O on C's site next to Sn on C's site in C [Fd-3m] (charge +1, spin 1/2, about Cs symmetry, nucleus: C with 4 C at 1.53 to 1.55 Å, 2.35 Å from the atom with the most spin) was studied in HSE06, where its isotropic ¹³C hyperfine coupling a equals 21.8 MHz, its axial ¹³C hyperfine coupling b (A∥ = a + 2b) equals 3.11 MHz, its net spin on the atom (in its Voronoi cell) equals 0.024 electrons, its net s spin on the atom (in its PAW sphere) equals 0.003 electrons and its net p spin on the atom (in its PAW sphere) equals 0.014 electrons.

the dissociation of adsorbed (CH3)2NNH2 into adsorbed CH3N(CH2)NH2 and H on Rh(111) with 1.9 preadsorbed Cp ligands per nm² (surface cell area 1.57 nm²) was studied in harmonic transition-state theory on r2SCAN+rVV10//rev-vdW-DF2 (remark: the same calculation in rev-vdW-DF2 missed its lab check on clean surfaces' barriers; the slab's lower magnetic state isn't used; may be too fast, as any rise to the separated fragments isn't counted), where its log10 of the forward rate constant in s⁻¹ (200 °C) equals 6.5, its log10 of the forward rate constant in s⁻¹ (300 °C) equals 7.6 and its log10 of the forward rate constant in s⁻¹ (400 °C) equals 8.4.

The H(i)-Li(Al) associate in wurtzite aluminium nitride [P63mc] (charge -1, C3v symmetry, local vibrational mode: the highest of 2, mainly a stretch of N-H) was studied in r2SCAN (remark: the neighbours' giving way would lower it by roughly 1%), where its anharmonic fundamental wavenumber (along this mode alone) equals 3472 cm-1, its anharmonic first-overtone wavenumber equals 6848 cm-1, its anharmonic fundamental wavenumber (with D in place of H) equals 2546 cm-1, its anharmonic H/D wavenumber ratio equals 1.364 and its anharmonic change of the wavenumber (from the harmonic one) equals -2.9 %.

A C atom (in C4H9O; bonded to O and 3 C) of reacted Hf(OtBu)4 (split into C12H27HfO3 (on O) and C4H9O (on Mo)) on Mo(110)-(2×1)-O (θ = 1/2, 3-fold hollow sites) (surface coverage 0.55 nm⁻²) was studied in RPBE ΔSCF on r2SCAN+rVV10 geometries (remark: its lab check passed, but had no case like this; other products may be lower), where its core-level C 1s binding energy (from the Fermi level, calibrated to one measured line) equals 286.02 eV.

Within r2SCAN, an O atom (bonded to 2 In and 1 Ga at 1.82 to 2.13 Å) in amorphous oxide with a metal composition of In:Ga:Zn = 3:1:1 (defect-free, melt-quenched sample 6) (remark: such values missed their lab check; a learned potential made the glass) is found to have a quadrupole coupling C_Q of ¹⁷O of 5.95 MHz and a field-gradient asymmetry η of 0.34.

An O atom (bonded to 3 Ga at 1.80 to 2.15 Å) in amorphous Ga2O3 (defect-free, quenched sample 6) was studied in HSE06 on r2SCAN geometries (remark: such values missed their lab check; a learned potential made the glass), where its quadrupole coupling C_Q of ¹⁷O equals 5.31 MHz.

Within ωB97X-D3(BJ), the transition state of the gas-phase protolysis VOCl3 + (CH3)2NNH2 → VO(CH3N(CH3)NH)Cl2 + HCl (singlet path) is found to have a H-Cl distance (forming bond) of 1.70 Å and a H-Cl Mayer bond order (forming bond) of 0.45.

Within r2SCAN, an O atom (bonded to 4 Zn; 3.04 Å from the defect) at interstitial H (charge -1; as a hydroxyl; nearest metals Zn at 2.3 Å, Zn at 2.3 Å, Zn at 2.5 Å, Zn at 2.6 Å and Zn at 2.8 Å) in amorphous In-Ga-Zn oxide (In:Ga:Zn = 2:1:3) (remark: such values missed their lab check; a learned potential made the glass; metals trap two of the electrons, and in HSE06 such forms are almost never as stable as charge +1; includes a lasting rearrangement of the glass) is found to have a quadrupole coupling C_Q of ¹⁷O of 2.93 MHz and a field-gradient asymmetry η of 0.34.

Within r2SCAN+rVV10, the ligand transfer F* + SiCl(CH3)3 → Cl* + SiF(CH3)3, which hands Cl to a top Al atom (originally bonded to 2 O and 2 F) on fluorinated (0001)-oriented alpha-phase Al2O3, fluorine areal density 10.2×10¹⁴ cm⁻² (1.37 nm² surface cell) (remark: this method missed its lab check on barriers; a more strongly bound state lies off this path; the starting site has a lower form) is found to have an overall barrier (largest rise from any state to a later one, desorption included) of 0.90 eV.

an O vacancy with 2 N in place of 2 O beside it near the interface of Al2O3 on Si(001) (in amorphous Al2O3, 0.2 Å from interface 1, where the upper (001) face of Si meets Al2O3) was studied in TASK (remark: one site in one model; one charge is only metastable; its rebonding leaves an atom further out short of a bond; the same calculation in HSE06 missed its lab check), where its transition level above valence band of Si (+2/+1) equals -0.12 eV.

One Kr atom in TiSi2O6 glass (static geometry at the minimum-energy site of one simulation cell, centre 3.21 Å from the closest atom of the guest-free glass, closest contact Kr···O = 3.25 Å) was studied in r2SCAN+rVV10 (remark: a learned potential made the glass), where its harmonic wavenumber of the guest with the glass held still (highest mode) equals 70 cm-1, its harmonic wavenumber of the guest with the glass held still (2nd highest mode) equals 50 cm-1 and its harmonic wavenumber of the guest with the glass held still (3rd highest mode) equals 40 cm-1.

A Si atom (bonded to 2 H and 2 Cl) of intact adsorbed SiH2Cl2 on β-Si3N4 (10-10) surface without adsorbates (surface coverage 0.76 nm⁻²) was studied in PBEsol ΔSCF on r2SCAN+rVV10 geometries (remark: its lab check passed, but had no case like this; at best metastable, as a reacted form is lower), where its core-level Si 2p3/2 binding energy (from the vacuum level of the adsorbate-free surface, calibrated to one measured line) equals 108.24 eV and its core-level Si 2p3/2 binding-energy shift (relative to the substrate's own line) equals 0.97 eV.

A surface N atom (bonded to 3 Ga, and to Ge of the adsorbate; level with the adsorbate-free surface's top heavy atom) beside reacted GeH4 (split into GeH3 (on N) and H (on Ga)) on clean (10-10)-oriented GaN surface (surface coverage 1.01 nm⁻²) was studied in PBEsol ΔSCF on r2SCAN+rVV10 geometries (remark: its lab check passed, but had no case like this; other products may be lower), where its core-level N 1s binding energy (from the vacuum level of the adsorbate-free surface, calibrated to one measured line) equals 402.61 eV and its core-level N 1s binding-energy shift (relative to the substrate's own line) equals 0.53 eV.

Within transition-state theory on HSE06-D3(BJ)//r2SCAN+rVV10, the etch step (*Ge)SiHCl2 + HCl(g) → *GeH + SiHCl3(g) (HCl breaking the last Si-Ge back bond) on Ge(111) with a single hydrogen atom chemisorbed on each first-layer germanium atom (1.25 nm² surface cell) (remark: r2SCAN+rVV10 missed its lab check on barriers) is found to have a log10 of the rate of crossing the barrier in s⁻¹ (from the gas at 1 Torr, per free site, 25 °C) of -20.2, a log10 of the rate of crossing the barrier in s⁻¹ (from the gas at 1 Torr, per free site, 250 °C) of -10.4, a log10 of the rate of crossing the barrier in s⁻¹ (from the gas at 1 Torr, per free site, 600 °C) of -5.0, a log10 of the rate constant of crossing the barrier in s⁻¹ (from the adsorbed state, 25 °C) of -15.5 and a log10 of the rate constant of crossing the barrier in s⁻¹ (from the adsorbed state, 250 °C) of -4.3.

Within r2SCAN, an additional H atom in a-W2C (in the deepest energy well of each simulation box, averaged over boxes) (remark: a learned potential made the glass) is found to have a distance from H to the nearest host atom of 1.93 Å and a coordination number of H of 3.7.

Within RPBE//r2SCAN+rVV10, the reaction Y* + 3 F* + CH4(g) → YF2(CH3)(g) + HF(g) at the added Y atom (originally bonded to 6 F) on YF3(010) slab with one more YF3 unit (1.66 nm² surface cell) (remark: r2SCAN+rVV10 missed its lab check on which materials etch) is found to have an overall reaction energy per atom removed of 4.56 eV.

Within HSE06, oxygen vacancy near the a-La2O3/a-HfO2 interface (4.9 Å from interface 1 in a-La2O3, coordinated by 4 La) (remark: one site in one model; this method missed its lab check) is found to have an effective correlation energy U (charge -1) of 0.19 eV.

the reaction ZrCp2Cl* → ZrCpCl* + (Cp)* on Si-terminated ZrSi2(021) (axes c < a < b) was studied in r2SCAN+rVV10//rev-vdW-DF2 (remark: the same calculation in rev-vdW-DF2 missed its lab check; DFT didn't follow the whole path), where its activation barrier from the adsorbed reactant equals 1.15 eV.

a free-standing (-111) film of 6 cation layers cut from monoclinic (P21/c) HfO2 (with 2 H2O taken up on each face, doped with 2 Gd for Hf and 1 O vacancy per 44 Å² cell, dopants in the middle layers) was studied in r2SCAN+rVV10 (remark: not checked against measurements; sensitive to the arrangement of H), where its magnitude of the change on doping in the vacuum-level step equals 0.56 eV.

antipolar orthorhombic (Pbca) ZrO2 with Se on 6.25% of the anion sites (stress-free, Zr32O60Se4 cell) was studied in r2SCAN+rVV10 (remark: not checked against measurements), where its energy relative to the polar Pca21 phase equals 0.2 meV per formula unit.

An O atom (bonded to 3 In and 1 Zn; 3.85 Å from the defect) at interstitial H (charge -1; as H on metal; nearest metals Zn at 1.6 Å, In at 2.0 Å, In at 2.7 Å, Zn at 2.7 Å and Zn at 2.8 Å) in amorphous In-Zn mixed oxide with a molar In-to-Zn ratio of 1:1 was studied in r2SCAN (remark: not checked against measurements; a learned potential made the glass; usually not the lowest form at this charge; includes a lasting rearrangement of the glass; without the cell's charged background, about 0.2 eV higher per unit of positive charge; with the core hole its sign may differ), where its initial-state O 1s binding-energy shift (relative to its element's mean in the defect-free film) equals -0.65 eV and its initial-state O 1s binding-energy shift (relative to the same atom without the defect) equals -0.26 eV.

Within r2SCAN, c-SrTiO3:Ta (Pm-3m) with Ta_Ti on 6.25% of Ti sites, 1.0×10²¹ cm⁻³ (regularly spaced neutral dopants, constrained to the pristine r2SCAN cell, no SO coupling) (remark: not checked against measurements; forms that distort the whole host were lower) is found to have a shift on doping of the lowest level into which the valence band edge splits of -0.178 eV, a spectral weight of the lowest level into which the valence band edge splits of 11 %, a shift on doping of the second-lowest level into which the valence band edge splits of -0.060 eV and a spectral weight of the second-lowest level into which the valence band edge splits of 88 %.

Within ωB97X-D3(BJ), gas-phase ligand exchange between InH2Cl and BH3 to form InH3 and BH2Cl is found to have a In-Cl distance (reacting bond in the first reactant) of 2.33 Å, a In-Cl Mayer bond order (reacting bond in the first reactant) of 0.96, a Hirshfeld charge on the In in the first reactant of 0.55 e, a B-H distance (reacting bond in the second reactant) of 1.20 Å, a B-H Mayer bond order (reacting bond in the second reactant) of 0.98 and a Hirshfeld charge on the B in the second reactant of 0.18 e.

an interfacial N dangling bond backed by two Si and one Ga, with F added, in Si3N4 on the polar faces of GaN (interface 1, GaN (0001) (Ga face)/amorphous Si3N4, d = 1.3 Å into the Si3N4) was studied in HSE06 (remark: one site in one model; the site was built around H, so may be tight; a lower structure may be missing; the passivant doesn't stay bonded at the defect; the defect moves or rebonds away from this site; not checked against measurements), where its binding energy (positive if bound) relative to interstitial F 4.7 Å into the amorphous Si3N4 (Fermi level at mid-gap of GaN) equals -0.24 eV and its binding energy (positive if bound) relative to interstitial F 4.7 Å into the amorphous Si3N4 (Fermi level at the CBM of GaN) equals -0.24 eV.